compound	symmetry	system	functional	energy of substitution [eV]
TiAu2	I4/mmm, No. 139	Pb substitutional on Au (Pb_Au), on 1 of 18 sublattice sites	r2SCAN meta-GGA	2.10